Calculated properties

scheelite-type NaTcO4, hole carriers | r²SCAN + SOC | Seebeck coefficient S at T = 600 K and doping concentration 1e+18 cm⁻³: 842 μV K⁻¹ | Seebeck coefficient S at T = 600 K and doping concentration 1e+19 cm⁻³: 644 μV K⁻¹ | Seebeck coefficient S at T = 600 K and doping concentration 1e+20 cm⁻³: 446 μV K⁻¹ | Seebeck coefficient S at T = 600 K and doping concentration 1e+21 cm⁻³: 252 μV K⁻¹
Sr2Te3O8 in C2/c, monoclinic, electron carriers | r²SCAN + SOC | Seebeck coefficient S at T = 600 K and doping concentration 1e+18 cm⁻³: -707 μV K⁻¹ | Seebeck coefficient S at T = 600 K and doping concentration 1e+19 cm⁻³: -509 μV K⁻¹ | Seebeck coefficient S at T = 600 K and doping concentration 1e+20 cm⁻³: -311 μV K⁻¹ | Seebeck coefficient S at T = 600 K and doping concentration 1e+21 cm⁻³: -119 μV K⁻¹
Cd4TeS3 in R3m, rhombohedral, electron carriers | r²SCAN + SOC (remark: The undoped crystal's own electrons and holes change the coefficient by 10 μV/K or more up to 10¹⁸ per cm³ at 300 K, up to 10¹⁹ at 600 K and up to 10¹⁹ at 900 K, and the second set's often at heavier doping and lower temperature too. Those values hang on the gap, and on giving electrons and holes the same relaxation time. r2SCAN usually makes a gap too narrow. HSE06 gives these bands a gap of 0.37 eV) | Seebeck coefficient S at T = 600 K and doping concentration 1e+18 cm⁻³: -52 μV K⁻¹ | Seebeck coefficient S at T = 600 K and doping concentration 1e+19 cm⁻³: -103 μV K⁻¹ | Seebeck coefficient S at T = 600 K and doping concentration 1e+20 cm⁻³: -53 μV K⁻¹
SrMgZnF6 in P-31c, holes | HSE06 + SOC (remark: The holes are so heavy that they may hop rather than move in bands, which the calculation assumes) | Seebeck coefficient S at T = 600 K and doping concentration 1e+18 cm⁻³: 879 μV K⁻¹ | Seebeck coefficient S at T = 600 K and doping concentration 1e+19 cm⁻³: 681 μV K⁻¹ | Seebeck coefficient S at T = 600 K and doping concentration 1e+20 cm⁻³: 482 μV K⁻¹ | Seebeck coefficient S at T = 600 K and doping concentration 1e+21 cm⁻³: 284 μV K⁻¹
half-Heusler HfRhBi, electron carriers | r²SCAN + SOC (remark: The undoped crystal's own electrons and holes change the coefficient by 10 μV/K or more up to 10¹⁸ per cm³ at 600 K and up to 10¹⁹ at 900 K, and the second set's often at heavier doping and lower temperature too. Those values hang on the gap, and on giving electrons and holes the same relaxation time. HSE06 gives these bands a gap of 0.76 eV) | Seebeck coefficient S at T = 600 K and doping concentration 1e+18 cm⁻³: -397 μV K⁻¹ | Seebeck coefficient S at T = 600 K and doping concentration 1e+19 cm⁻³: -228 μV K⁻¹ | Seebeck coefficient S at T = 600 K and doping concentration 1e+20 cm⁻³: -111 μV K⁻¹ | Seebeck coefficient S at T = 600 K and doping concentration 1e+21 cm⁻³: -112 μV K⁻¹
ZnGeSe2 in P3m1, trigonal, hole carriers | r²SCAN + SOC | Seebeck coefficient S at T = 600 K and doping concentration 1e+18 cm⁻³: 630 μV K⁻¹ | Seebeck coefficient S at T = 600 K and doping concentration 1e+19 cm⁻³: 433 μV K⁻¹ | Seebeck coefficient S at T = 600 K and doping concentration 1e+20 cm⁻³: 242 μV K⁻¹ | Seebeck coefficient S at T = 600 K and doping concentration 1e+21 cm⁻³: 88 μV K⁻¹
CaIn2O4 in Pnma, orthorhombic, hole carriers | HSE06 + SOC | Seebeck coefficient S at T = 600 K and doping concentration 1e+18 cm⁻³: 833 μV K⁻¹ | Seebeck coefficient S at T = 600 K and doping concentration 1e+19 cm⁻³: 634 μV K⁻¹ | Seebeck coefficient S at T = 600 K and doping concentration 1e+20 cm⁻³: 436 μV K⁻¹ | Seebeck coefficient S at T = 600 K and doping concentration 1e+21 cm⁻³: 239 μV K⁻¹
Ga7AlP8 in F-43m, electrons | r²SCAN + SOC | Seebeck coefficient S at T = 600 K and doping concentration 1e+18 cm⁻³: -614 μV K⁻¹ | Seebeck coefficient S at T = 600 K and doping concentration 1e+19 cm⁻³: -417 μV K⁻¹ | Seebeck coefficient S at T = 600 K and doping concentration 1e+20 cm⁻³: -226 μV K⁻¹ | Seebeck coefficient S at T = 600 K and doping concentration 1e+21 cm⁻³: -96 μV K⁻¹
Ca3MoO6 in R-3, rhombohedral, hole carriers | r²SCAN + SOC (remark: The holes are so heavy that they may hop rather than move in bands, which the calculation assumes) | Seebeck coefficient S at T = 600 K and doping concentration 1e+18 cm⁻³: 831 μV K⁻¹ | Seebeck coefficient S at T = 600 K and doping concentration 1e+19 cm⁻³: 633 μV K⁻¹ | Seebeck coefficient S at T = 600 K and doping concentration 1e+20 cm⁻³: 434 μV K⁻¹ | Seebeck coefficient S at T = 600 K and doping concentration 1e+21 cm⁻³: 236 μV K⁻¹
Cs2GeSe4 in C2/m, monoclinic, hole carriers | HSE06 + SOC | Seebeck coefficient S at T = 600 K and doping concentration 1e+18 cm⁻³: 627 μV K⁻¹ | Seebeck coefficient S at T = 600 K and doping concentration 1e+19 cm⁻³: 429 μV K⁻¹ | Seebeck coefficient S at T = 600 K and doping concentration 1e+20 cm⁻³: 233 μV K⁻¹ | Seebeck coefficient S at T = 600 K and doping concentration 1e+21 cm⁻³: 50 μV K⁻¹
Ca3GaAs3 in Pnma, electrons | HSE06 + SOC | Seebeck coefficient S at T = 600 K and doping concentration 1e+18 cm⁻³: -544 μV K⁻¹ | Seebeck coefficient S at T = 600 K and doping concentration 1e+19 cm⁻³: -347 μV K⁻¹ | Seebeck coefficient S at T = 600 K and doping concentration 1e+20 cm⁻³: -157 μV K⁻¹ | Seebeck coefficient S at T = 600 K and doping concentration 1e+21 cm⁻³: -32 μV K⁻¹
SrCu2O2 in I41/amd, electrons | r²SCAN + SOC | Seebeck coefficient S at T = 600 K and doping concentration 1e+18 cm⁻³: -609 μV K⁻¹ | Seebeck coefficient S at T = 600 K and doping concentration 1e+19 cm⁻³: -415 μV K⁻¹ | Seebeck coefficient S at T = 600 K and doping concentration 1e+20 cm⁻³: -243 μV K⁻¹ | Seebeck coefficient S at T = 600 K and doping concentration 1e+21 cm⁻³: -94 μV K⁻¹
HfAuGa in P-6m2, hexagonal, hole carriers | r²SCAN + SOC (remark: The undoped crystal's own electrons and holes change the coefficient by 10 μV/K or more up to 10²¹ per cm³ at 300 K, up to 10²¹ at 600 K and up to 10²¹ at 900 K, and the second set's often at heavier doping and lower temperature too. Those values, of which some even have their sign reversed, hang on the overlap, and on giving electrons and holes the same relaxation time. HSE06 gives these bands no gap) | Seebeck coefficient S at T = 600 K and doping concentration 1e+18 cm⁻³: -17 μV K⁻¹ | Seebeck coefficient S at T = 600 K and doping concentration 1e+19 cm⁻³: -17 μV K⁻¹ | Seebeck coefficient S at T = 600 K and doping concentration 1e+20 cm⁻³: -17 μV K⁻¹ | Seebeck coefficient S at T = 600 K and doping concentration 1e+21 cm⁻³: 0 μV K⁻¹
Rb3ZnH5 in I4/mcm, tetragonal, electron carriers | r²SCAN + SOC | Seebeck coefficient S at T = 600 K and doping concentration 1e+18 cm⁻³: -652 μV K⁻¹ | Seebeck coefficient S at T = 600 K and doping concentration 1e+19 cm⁻³: -454 μV K⁻¹ | Seebeck coefficient S at T = 600 K and doping concentration 1e+20 cm⁻³: -260 μV K⁻¹ | Seebeck coefficient S at T = 600 K and doping concentration 1e+21 cm⁻³: -96 μV K⁻¹
Sr2MgBi2 in Cmc21, orthorhombic, hole carriers | r²SCAN + SOC (remark: The undoped crystal's own electrons and holes change the coefficient by 10 μV/K or more up to 10¹⁸ per cm³ at 600 K and up to 10¹⁹ at 900 K, and the second set's often at heavier doping and lower temperature too. Those values hang on the gap, and on giving electrons and holes the same relaxation time. r2SCAN usually makes a gap too narrow. HSE06 gives these bands a gap of 0.47 eV) | Seebeck coefficient S at T = 600 K and doping concentration 1e+18 cm⁻³: 475 μV K⁻¹ | Seebeck coefficient S at T = 600 K and doping concentration 1e+19 cm⁻³: 318 μV K⁻¹ | Seebeck coefficient S at T = 600 K and doping concentration 1e+20 cm⁻³: 145 μV K⁻¹ | Seebeck coefficient S at T = 600 K and doping concentration 1e+21 cm⁻³: 39 μV K⁻¹
GaSb-I, hole carriers | r²SCAN + SOC (remark: The undoped crystal's own electrons and holes change the coefficient by 10 μV/K or more up to 10¹⁸ per cm³ at 600 K and up to 10¹⁹ at 900 K, and the second set's often at heavier doping and lower temperature too. Those values, of which some even have their sign reversed, hang on the gap, and on giving electrons and holes the same relaxation time. r2SCAN usually makes a gap too narrow. HSE06 gives these bands a gap of 0.66 eV) | Seebeck coefficient S at T = 600 K and doping concentration 1e+18 cm⁻³: 265 μV K⁻¹ | Seebeck coefficient S at T = 600 K and doping concentration 1e+19 cm⁻³: 282 μV K⁻¹ | Seebeck coefficient S at T = 600 K and doping concentration 1e+20 cm⁻³: 124 μV K⁻¹